DFT results

Task: estimate the HSE06 ΔSCF on r2SCAN+rVV10 geometries result for a surface O atom (bonded to Ga, and to Ti of the adsorbate; 0.5 Å below the adsorbate-free surface's top heavy atom) beside the adsorbed product of the step O-H* + TiCl4 → O-TiCl3* + HCl on non-crystalline InGaZnO4 carrying 6.9 OH per nm² of surface (coverage 0.86 per nm²) (remark: its lab check passed, but had no case like this; one small patch, and a learned potential made the glass; the surface is metastable, as it has a lower form; the product may have lower forms).
Answer: core-level O 1s binding energy (from the vacuum level of the adsorbate-free surface, calibrated to one measured line) 535.89 eV and core-level O 1s binding-energy shift (relative to the substrate's own line) 1.35 eV

Q: What does HSE06 hybrid DFT give for the B_Si–H_i center in α-quartz silicon(IV) oxide (P3221, #154) (charge +1, spin 1/2, about C1 symmetry, nucleus: Si with 4 O at 1.59 to 1.71 Å, 1.71 Å from the atom with the most spin) (remark: HSE06, which gave the structure, may spread the hole too far; the isotropic part lacks core polarization)?
A: The isotropic ²⁹Si hyperfine coupling a is 20.2 MHz and the axial ²⁹Si hyperfine coupling b (A∥ = a + 2b) is -0.51 MHz.

Q: What does r2SCAN on r2SCAN+rVV10 geometries give for a surface O atom (bonded to 2 Hf, and to Mo of the adsorbate; 0.2 Å above the adsorbate-free surface's top heavy atom) beside reacted MoF6 (split into F5Mo (on Hf and O) and F (on Hf)) on clean monoclinic HfO2(-111) surface (coverage 0.76 per nm²) (remark: other products may be lower; less sure, as electrons probably drifted into a level that the hole pulls down)?
A: The Bader charge of O (with the core hole, counting its charge) is -0.69 e.

Task: estimate the RPBE//rev-vdW-DF2 result for the loss of one H atom from adsorbed BH2 to the Mo(111) surface, leaving BH* and H* (remark: not checked against measurements).
Answer: reaction energy (each species adsorbed separately) 0.09 eV

Task: estimate the rev-vdW-DF2 result for NH2NH adsorbed on Ru(0001) with a precoverage of 9.8 NH nm⁻² (1.02 nm² cell) (remark: this method missed its lab check on clean surfaces; the layer rearranges into a higher form than its reference, and a lower one may exist).
Answer: formation energy (against NH3(g) and H2(g)) 1.77 eV and change in adsorption energy from the clean surface (positive if weaker) 1.73 eV